At the PBEsol level, a (11-20)-oriented rhombohedral ordered GeSe₀.₅Te₀.₅ surface (space group R3m, no. 160) (8.2 Å thin film) shows an electron affinity χ of 4.16 eV.
According to r²SCAN, PtCu4Ga (space group P-3m1) has an atomic volume of 12.7 Å3/atom.
At the r²SCAN level, Li(Zn) (site 1 of 3) in orthorhombic ordered CaZn₂In₀.₅Ga₁.₅ (space group C222, no. 21) (1-in-12 replacement) shows a lattice parameter a of 5.970 Å, a b-axis length of 5.995 Å, a unit cell dimension c of 11.05 Å, an average distance from the dopant site to its 4 nearest neighbors of 2.577 Å and a change in average atomic volume of 0.589 %.
According to LDA, a (100)-oriented orthorhombic ordered Hg₀.₂Zn₀.₈S₀.₆Se₀.₄ surface (space group Imm2, no. 44) (7.9 Å thin film) has an electron affinity χ of 4.16 eV.
At the r²SCAN level, Mn substituting for Ta in TaP (space group I41md) (1 in 18) shows an energy of substitution of 2.03 eV.
At the r²SCAN level, Nb2WSiGe5 (space group C2) shows an average distance from Si to its 14 nearest neighbors of 2.905 Å and an average distance from Ge to its 14 nearest neighbors of 2.918 Å.
According to r2SCAN+rVV10, a (010)-oriented monoclinic Sc₂InN₃ surface (space group C2/c, no. 15) (9.6 Å thin film) (remark: doubtful: it includes the strain energy of another functional's geometry) has a surface energy γ of 2.50 J m⁻².
At the HSEsol level, neutral Ni(Cu) (4-fold site) in tetragonal Sr₂Cu₃NiAs₄ (space group P-4m2, no. 115) (supercell of 30 atoms) shows a DOS near EF (about ±0.4 eV) of 0.336 states/eV per atom.